Simulation summary

According to DFT (PBEsol), wurtzite-phase ZnO (ε_biax = +1%, (0001) film, single ferroelectric domain) (remark: not checked against measurements) has a piezoelectric constant e33 of 1.37 C/m², a piezoelectric constant e31 of -0.56 C/m², a piezoelectric constant e15 of -0.46 C/m² and a piezoelectric constant e31,f of a clamped film of -1.29 C/m².
At the HSE06 hybrid DFT level, interstitial Mn in zinc-blende SiGe (space group F-43m) (an ordered alloy, in its lowest form at each charge) (remark: the spin is unsure; not checked against measurements) shows a lowest principal value of the elastic dipole (positive if it expands the crystal) (charge 0) of 2.3 eV, a middle principal value of the elastic dipole (positive if it expands the crystal) (charge 0) of 2.3 eV and a highest principal value of the elastic dipole (positive if it expands the crystal) (charge 0) of 4.7 eV.
According to ωB97M-V//ωB97X-D3(BJ), the breakup of the free negative ion BiCl2⁻ into BiCl⁻ and Cl fragments (remark: not checked against measurements) has a dissociation energy at 0 K of 3.41 eV.
According to RPBE//rev-vdW-DF2, HCOOH* + Cl* → HCOO* + HCl* on Mo(110) (5.3 Cl/nm² precoverage) (1.12 nm² surface supercell) (remark: only an estimate, as no saddle converged) has an energy of the transition state less that on the clean surface, both relative to the gas of 1.00 eV.
According to rev-vdW-DF2, the reaction Ir(MeCp)(chd)* → Ir(chd)* + (MeCp)* on Ir(111) (chd: 1,3-cyclohexadiene) (remark: this method missed its lab check; the path may rise further; only an estimate, as no saddle converged) has an activation barrier from the adsorbed reactant of 0.32 eV and an energy of the transition state relative to the gas-phase reactant of -0.86 eV.
According to r²SCAN+rVV10, the reaction Si-H + CH3OH → Si-OCH3 + H2 of one molecule with one Si-H bond in Si44N62H26 model of a-SiN:H with 20% hydrogen content (average of 3 typical bonds) (remark: barely checked against measurements; the glass is a bond-switching model; probably about 0.2 eV too low, to judge by coupled cluster on molecules) has a transition-state energy (relative to the free gas and the empty glass) of 1.92 eV and an activation barrier (from the molecule's lowest state beside the bond) of 2.10 eV.
At the r²SCAN+rVV10 level, an O atom (in a molecule with no bond to the surface; bonded to H and S; donating an H bond to O) of intact adsorbed MeSO3H on α-cristobalite SiO2(101) with 4.9 single silanols per nm² (coverage 0.61 per nm²) shows a bond length O-H of 1.00 Å, a bond length O-S of 1.56 Å, a hydrogen-bond length from H to its acceptor (donated to O) of 1.61 Å and a height above the adsorbate-free surface's top heavy atom of 2.3 Å.
At the optB86b-vdW on r²SCAN geometries level, Ag_W in tungsten mononitride (space group Pm-3m) (chemical potentials bounded by the elemental phases or spontaneous vacancy formation, competing compounds not considered) (remark: not checked against measurements) shows a solution energy (W-rich, Ag from bulk Ag) of 4.59 eV and a solution energy (N-rich, Ag from bulk Ag) of 3.50 eV.
According to transition-state theory on rev-vdW-DF2//r²SCAN+rVV10, the reaction TiCl4 → TiCl3* + Cl* at a full inhibitor layer of acetylacetone (enol) (bound by Hacac → C5H7O2* + ½ H2; 3.4 per nm²), less one molecule per cell, on clean TiN(100) (10 Pa gas pressure, 1.78 nm² cell) (remark: not checked against measurements; from a constrained structure, not a true saddle; the adsorbed precursor is ionized, so this holds only at about one per cell; the rate leaves out the wait in a deeper state, so may be far too fast; the top may be a constrained point on the way into the layer; with estimated vibrations) has a log10 of the net rate per site in s⁻¹, ignoring competing reactions (150 °C) of 4.1, a log10 of the net rate per site in s⁻¹, ignoring competing reactions (250 °C) of 3.6 and a log10 of the net rate per site in s⁻¹, ignoring competing reactions (350 °C) of 3.2.
According to harmonic transition-state theory on RPBE//rev-vdW-DF2, C2H6(ads) → C2H5(ads) + H(ads) on NiAl(110) with mixed Al/Ni termination has a log10 of the backward rate constant in s⁻¹ (300 °C, per site at unit coverages) of 7.1 and a log10 of the reaction probability per collision from the gas (300 °C) of -16.8.
According to r²SCAN+rVV10, the etch step (*N)SiF3 + HF(g) + H2O(g) → *NH + H2O(g) + SiF4(g) (HF breaking the last Si-N back bond, with H2O as the proton's relay; once the site has reacted with 2 HF) on β-Si3N4(0001) with 6.0 OH and 6.0 NH per nm² (1.50 nm² cell) (remark: the surface is metastable, as it has a lower form) has a zero-point correction to the activation barrier (from the adsorbed state) of -0.13 eV, a zero-point correction to the transition-state energy (relative to the separated reactants) of 0.04 eV, a zero-point correction to the co-adsorption energy of both molecules before reaction of 0.17 eV and a zero-point correction to the reaction energy (from the separated reactants to the separated products) of 0.08 eV.
According to HISS, F on O's site in amorphous InGaZnO4 (at an O site originally bonded to Zn at 1.91 Å, In at 2.16 Å, In at 2.16 Å, In at 2.29 Å, Fermi level at the conduction band minimum, against ½F2 and ½O2) (remark: a learned potential made the glass; not checked against measurements; one site in one model; includes a lasting rearrangement of the glass) has a formation energy (charge -1) of 1.34 eV.
At the ωB97X-D3(BJ) level, gaseous CrOBr2 (name: dibromooxochromium) shows a Cr-O distance of 1.519 Å, a Cr-Br distance (center to ligand) of 2.281 Å, a Br-Cr-Br angle of 120 degrees and a Br-Cr-O angle of 120 degrees.
According to r²SCAN+rVV10, the reaction SiH2Cl2(g) → SiHCl2* + H* (dissociative adsorption) at two neighbouring atoms of a step's edge (bare Si and bare Si) on otherwise hydrogen-terminated Si(001) 2x1 surface with non-rebonded SB-type steps (surface cell area 4.73 nm²) has a length of the new Si-Si bond in the product of 2.34 Å and a length of the new H-Si bond in the product of 1.50 Å.
According to PBEsol + non-self-consistent spin-orbit coupling on rescaled r²SCAN geometries, a freestanding 1.21-nm-thick (100)-oriented thin film of niobium monoarsenide (space group I41md) ([001] transport, 7 ML slab, 300 K) (remark: not checked against measurements; functionals differ widely on its moments) has a ballistic conductance per width of 2.03 G₀/nm, a ballistic conductance per cross-sectional area of 0.131 ×10¹⁵ S/m², a ratio to the bulk's ballistic conductance per area of 6.52 and a ratio to the bulk's conductivity (at the same constant relaxation time) of 4.02.
According to rev-vdW-DF2, thiophene adsorbed on bare W(110) (molecular adsorption, coverage 0.88 nm⁻²) (remark: at best metastable, as a reacted form is lower in r2SCAN+rVV10) has a shortest bond from adsorbate C to surface W of 2.18 Å.
At the RPBE on rescaled r²SCAN geometries level, a pair of substitutional Mg and Cl atoms on the Cu sublattice of copper (space group Fm-3m) (108-site supercell, pair separation 2.51 Å, lattice-site separation 2.53 Å, 4 common host neighbors) (remark: the same calculation in r2SCAN missed its lab check on indium's pairs in Cu and Ag) shows a binding energy (positive if they attract) of 0.223 eV.
At the optB88-vdW//rev-vdW-DF2 level, the formation of AlI* and acac* from Al(acac)I* on the Al/Sc-terminated (111) face of Al3Sc (acac: acetylacetonate) (remark: this method puts whole depositions too far uphill) shows a reaction energy (each species adsorbed separately) of 0.37 eV.
According to r²SCAN + Boltzmann transport with a constant relaxation time, BeTa2 (space group I4/mcm) (DFT-r2SCAN optimised crystal structure) (remark: this method missed its lab check on Hall coefficients for a constant mean free path) has an ordinary weak-field Hall coefficient at 295 K (negative if electron-like) (field along a) of 1.22 ×10⁻¹⁰ m³/C, an ordinary weak-field Hall coefficient at 295 K (negative if electron-like) (field along c) of 5.19 ×10⁻¹⁰ m³/C and an ordinary weak-field Hall coefficient at 295 K (negative if electron-like) (averaged over directions) of 2.54 ×10⁻¹⁰ m³/C.
At the DD-RSH-CAM level, B_Mg in rutile magnesium difluoride (remark: the host's gap may be too wide; this method missed its lab check) shows a transition level above valence band (+1/0) of 11.27 eV, a transition level below conduction band (+1/0) of 2.94 eV, a transition level above valence band (0/-1) of 11.65 eV and a transition level below conduction band (0/-1) of 2.56 eV.
At the ωB97M-V//ωB97X-D3(BJ) level, the gas-phase dissociative electron attachment e⁻ + Hacac → CH3C(CH)OH + CH3CO⁻ (parent molecule: acetylacetone (enol)) (remark: not checked against measurements) shows a thermochemical threshold energy at 0 K of 4.34 eV.
According to r2SCAN meta-GGA, O vacancy near the amorphous La2O3/amorphous SiO2 interface (0.5 Å into the amorphous La2O3 from interface 1, total charge +1, reaction: H in the O vacancy → the vacancy + H on a nearby anion) (remark: one path at one site in one model; only H's modes are counted; not checked against measurements) has a zero-point correction to the forward barrier (with hydrogen) of -0.088 eV, a zero-point correction to the forward barrier (with deuterium) of -0.063 eV, a zero-point correction to the reverse barrier (with hydrogen) of -0.146 eV, a zero-point correction to the reverse barrier (with deuterium) of -0.103 eV, a zero-point correction to the reaction energy (with hydrogen) of 0.057 eV and a zero-point correction to the reaction energy (with deuterium) of 0.041 eV.
At the B3LYP-D4/C-PCM level, the third transition state in the aqueous cleavage of the Si-Si bond of SiHF2-SiH3 (a cluster model of silicon) by HF2⁻ (3 further explicit waters, etchant at 1 mol/L, associative path; at this point: Si-Si breaks) shows a Si-Si distance (bond to the leaving group) of 3.085 Å and a magnitude of the imaginary frequency of 134 cm-1.
At the HSE06 hybrid DFT level, oxygen vacancy in TiN(001)/m-HfO2(010)/TiN(001) stack with 3.7 extra O atoms per nm² (2.0 angstrom from the electrode's outer atomic plane at interface no. 1, bonding partners 2 Hf and 1 Ti, 9.4×10¹³ per square centimetre) (remark: one site in one model; only metastable here; includes a wider rearrangement of the stack; not checked against measurements) shows a formation energy at the electrode's Fermi level (against O2 molecules) of 5.99 eV, a scavenging energy to move this site's O into the electrode (negative if favourable) (on an inner site of the electrode's N, which is pushed towards the interface or into it) of 7.01 eV, a scavenging energy to move this site's O into the electrode (negative if favourable) (in a vacancy of N that the electrode already has) of 2.18 eV and an energy to move this site's O to the nearer interface (negative if favourable) of 3.83 eV.